DFT-r2SCAN run on CaPtAu₂ (P4/mmm) finished: nearest neighbours (Ca–Au) = 2.95 Å, nearest neighbours (Pt–Au) = 2.95 Å
r²SCAN+rVV10 shifted to the HSE06 gap run on C₉H₁₁MnN₉O₂ (C2/c) finished: onset of direct absorption at 1 per μm = 2.96 eV, computed onset above band gap = 0.13 eV, onset of direct absorption at 10 per μm = 4.10 eV, direct absorption at 589 nm = 0.00 per μm, efficiency of an ideal solar cell 0.5 μm thick by direct absorption = 3.5 %
DFT-r2SCAN run on TaPdCu (P-6m2) finished: resistivity times mean free path along worst axis = 9.11 ×10⁻¹⁶ Ω m²
DFT-r2SCAN run on Y₄N₃S (R-3m) finished: field gradient Vzz (S) = 2.35 ×10²¹ V/m², field gradient's asymmetry (S) = 0.00, quadrupole coupling size (S) = 3.94 MHz, highest NQR line (S) = 1.97 MHz